Simulation summary

[r2SCAN+rVV10] C11H15N5O6 (space group P21, no. 4): occupation n_2p per C atom = 2.5, normalized first moment of the occupied C 2p projected density of states about the VBM = -5.86 eV, occupation n_1s per H atom = 0.6, normalized first moment of the occupied H 1s projected density of states about the VBM = -6.49 eV, occupation n_2p per O atom = 4.6, normalized first moment of the occupied O 2p projected density of states about the VBM = -4.31 eV
[r2SCAN+rVV10] (NH4)3Zr2(SO4)F9·2H2O (space group C2/m, no. 12): E_hull = 0.0 meV/atom, cohesive energy E_c = 4.31 eV atom⁻¹, volumetric mass density = 2.79 g/cm³
[DFT-r2SCAN] Ca4Sn3GeN8 (space group R-3m): m_e* = 0.23 m_0
[r2SCAN+rVV10] PTeSe3 (space group P21/c): intralayer electron effective mass = 2.1 m_0, electron effective mass m_n* (density of states) = 1.9 m_0, N_C (300 K) = 6.5e+19 per cm³, gap to the next-higher conduction band = 0.00 eV, valence-band hole effective mass = 1.4 m_0, in-plane hole effective mass = 1.4 m_0
[r2SCAN+U] CsV3[BP2O8(OH)2]2·2H2O (space group C2/m): principal EFG component V_zz at the Cs site = -2.01 ×10²¹ V/m², EFG asymmetry parameter η at the Cs site = 0.62, absolute value of the nuclear quadrupole coupling constant of cesium = 0.167 MHz, highest Cs NQR frequency = 0.034 MHz, principal EFG component V_zz at the B site = -0.146 ×10²¹ V/m², EFG asymmetry parameter η at the B site = 0.16
[DFT-r2SCAN] Ba2C (space group P4/mmm): unscreened Drude plasma energy = 1.90 eV, smallest principal Drude plasma energy ħω_p = 1.48 eV, localised surface plasmon Q factor (−ε_1/ε_2) for 633 nm light = 0.44, absorptance averaged over the solar spectrum in the opaque limit = 56 %, daylight transmission at 10 nm thickness = 65 %, spectral width of the indefinite-permittivity range = 0.00 eV
[DFT-r2SCAN] FeRh2B (space group Pnma): plasma energy = 3.21 eV, √⟨v_F²⟩ = 3.32 ×10⁵ m/s, ρ_0λ product = 19.0 ×10⁻¹⁶ Ω m², plasma frequency along the direction where it is lowest = 2.92 eV, plasma frequency along the direction where it is highest = 3.52 eV, ρ × λ (best axis) = 12.6 ×10⁻¹⁶ Ω m²
[DFT-r2SCAN] Na2TiGeO5 (space group P4/nmm): effective mass of holes in the a–b plane = 1.9 m_0